First-principles data

crystal; system; functional; remark; result
an isolated pair of neutral As and Tl atoms; lowest electronic state found, relative to the separate atoms; scalar-relativistic r2SCAN; not checked against measurements; "V(r = 0.35 Å) 9198.9 eV; V(r = 0.4 Å) 6346.4 eV; V(r = 0.45 Å) 4486.7 eV; V(r = 0.5 Å) 3200.2 eV; V(r = 0.6 Å) 1697.4 eV; V(r = 0.7 Å) 973.7 eV"
isolated O⁰–F⁰ atom pair; lowest electronic state found, relative to the separated-atom limit; scalar-relativistic ωB97M-V; not checked against measurements; "V(r = 0.8 Å) 22.95 eV; V(r = 0.9 Å) 9.818 eV; V(r = 1 Å) 3.038 eV; V(r = 1.1 Å) -0.328 eV; V(r = 1.2 Å) -1.846 eV"
isolated F⁰–Sb⁰ atom pair; lowest electronic state found, relative to the separated-atom limit; scalar-relativistic LDA; not checked against measurements; "V(r = 1.1 Å) 41.04 eV; V(r = 1.2 Å) 21.91 eV; V(r = 1.3 Å) 10.20 eV; V(r = 1.4 Å) 3.156 eV; V(r = 1.5 Å) -0.994 eV; V(r = 1.6 Å) -3.360 eV"
isolated Rb⁰–Bi⁰ atom pair; lowest electronic state found, relative to the separated-atom limit; scalar-relativistic Hartree-Fock; "not checked against measurements; lacks spin-orbit coupling, which matters here"; "V(r = 1.8 Å) 17.99 eV; V(r = 2 Å) 9.953 eV; V(r = 2.2 Å) 5.861 eV; V(r = 2.4 Å) 3.592 eV; V(r = 2.6 Å) 1.928 eV; V(r = 2.8 Å) 0.995 eV"